DFT results

YCuIn5 (space group P4/mmm), neutral Y interstitial, 28-atom cell
functional: r²SCAN
density of states within about 0.4 eV of the Fermi level: 0.364 states/eV per atom

BaCo2Ge2 (space group #139)
functional: LDA
density of states within about 0.4 eV of the Fermi level: 0.498 states/eV per atom

A15 GeMo3, Mo-site Co (Co_Mo), 1 in 24
functional: PBEsol
density of states within about 0.4 eV of the Fermi level: 0.578 states/eV per atom
spin polarisation near the Fermi level: -0.72 %
largest spin moment on one atom: 0.584 μB

Sc2FeSiSn (space group C2/m)
functional: HSE06
density of states within about 0.4 eV of the Fermi level: 0.353 states/eV per atom

VSnS3Se (space group Ima2), Cl substituting for Se, 16.7% Cl
functional: r²SCAN
density of states within about 0.4 eV of the Fermi level: 0.386 states/eV per atom
spin polarisation near the Fermi level: 75.36 %
net spin moment of the cell: 7.004 μB
largest spin moment on one atom: 1.434 μB

Ba4PtPd2 (space group I-42d)
functional: r²SCAN
density of states within about 0.4 eV of the Fermi level: 0.548 states/eV per atom

C2ScTa (space group #59), neutral vacant Sc site (Va_Sc), 32-atom cell
functional: PBEsol
density of states within about 0.4 eV of the Fermi level: 0.252 states/eV per atom

F5NaNbORb2 (space group #107), neutral vacant F site (Va_F) (4-fold site), 30-atom cell
functional: PBEsol
remark: doubtful: the average over energy may be far from the value at the Fermi level itself, and can even change the other way
density of states within about 0.4 eV of the Fermi level: 0.355 states/eV per atom

Re7Si6U4 (space group #229)
functional: r2SCAN+D3(BJ)
density of states within about 0.4 eV of the Fermi level: 0.773 states/eV per atom

CrB-type tantalum monoboride, Ta-site Ag (Ag_Ta), 1 in 14
functional: WC
density of states within about 0.4 eV of the Fermi level: 0.257 states/eV per atom

Co3MoRu3W (space group #187), Ru-site Fe (Fe_Ru), 1 in 9
functional: PBEsol
density of states within about 0.4 eV of the Fermi level: 0.960 states/eV per atom

Hf10In3Sb3 (space group #189), In-site Sn (Sn_In), 1 in 6
functional: HSE06
density of states within about 0.4 eV of the Fermi level: 0.462 states/eV per atom

ordered Zr0.25Ti0.75N (space group #47)
functional: PBEsol
density of states within about 0.4 eV of the Fermi level: 0.402 states/eV per atom

NiAgCu2In8 (space group C222)
functional: r²SCAN
density of states within about 0.4 eV of the Fermi level: 0.379 states/eV per atom

P4Rh6Sc (space group #174), Rh-site Ru (Ru_Rh) (11-fold site), 1 in 18
functional: r2SCAN+SOC
density of states within about 0.4 eV of the Fermi level: 0.448 states/eV per atom

CuLa2Si2 (space group #12), Si-site Ga (Ga_Si) (3-fold site), 1 in 12
functional: r2SCAN+SOC
density of states within about 0.4 eV of the Fermi level: 0.601 states/eV per atom

Ga8InZn6 (space group #148)
functional: PBEsol+D3
remark: doubtful
density of states within about 0.4 eV of the Fermi level: 0.360 states/eV per atom

AuIrRhZn3Zr3 (space group #143), Zn-site Li (Li_Zn), 1 in 9
functional: r²SCAN
density of states within about 0.4 eV of the Fermi level: 0.586 states/eV per atom

Cu4LaPt (space group #216), neutral vacant Cu site (Va_Cu), 24-atom cell
functional: HSE06
density of states within about 0.4 eV of the Fermi level: 0.375 states/eV per atom

Ag2AlY3 (space group #123)
functional: r2SCAN-L
density of states within about 0.4 eV of the Fermi level: 0.719 states/eV per atom

K2O6SnTi (space group #99), Ti-site Zr (Zr_Ti), 1 in 4
functional: PBEsol
remark: doubtful: the cells may be in different spin or electronic states, so their differences needn't come from the stated change
density of states within about 0.4 eV of the Fermi level: 0.759 states/eV per atom
spin polarisation near the Fermi level: 12.21 %
net spin moment of the cell: 0.504 μB
largest spin moment on one atom: 0.467 μB

CaIn5O8 (space group #216), In-site Sn (Sn_In) (4-fold site), 1 in 20
functional: r²SCAN
density of states within about 0.4 eV of the Fermi level: 0.077 states/eV per atom

2Ha-tantalum diselenide, Se-site C (C_Se), 1 in 16
functional: rVV10
density of states within about 0.4 eV of the Fermi level: 0.529 states/eV per atom

Hf7TiC6N2 (space group Cm)
functional: rMS-RPBEl
density of states within about 0.4 eV of the Fermi level: 0.146 states/eV per atom

Al2CaMgPt2 (space group #164), Al-site In (In_Al), 1 in 12
functional: PBEsol
density of states within about 0.4 eV of the Fermi level: 0.358 states/eV per atom

famatinite Cu3S4Sb
functional: HSE06
density of states within about 0.4 eV of the Fermi level: 0.010 states/eV per atom

C4NbTa2V (space group #119), neutral vacant C site (Va_C) (next to 1 Nb, 3 Ta and 2 V), 32-atom cell
functional: HSE06
density of states within about 0.4 eV of the Fermi level: 0.334 states/eV per atom

shandite Co3Se2Sn2 (space group #166)
functional: PBEsol
density of states within about 0.4 eV of the Fermi level: 0.645 states/eV per atom
spin polarisation near the Fermi level: 7.92 %
largest spin moment on one atom: 0.290 μB

Hf2SnSb3 (space group P-4m2), neutral Sn vacancy, 24-atom cell
functional: LDA+SOC
density of states within about 0.4 eV of the Fermi level: 0.381 states/eV per atom

LiEuPSe4 (space group Ama2)
functional: PBEsol
density of states within about 0.4 eV of the Fermi level: 1.285 states/eV per atom
spin polarisation near the Fermi level: 95.84 %
largest spin moment on one atom: 6.779 μB

Pt4Si4Zr3 (space group #12), Si-site Bi (Bi_Si) (next to 6 Pt and 3 Zr), 1 in 12
functional: HSE06
density of states within about 0.4 eV of the Fermi level: 0.274 states/eV per atom

InNi2Sc (space group #225), Sc-site Nb (Nb_Sc), 12.5% Nb
functional: AM05
density of states within about 0.4 eV of the Fermi level: 0.695 states/eV per atom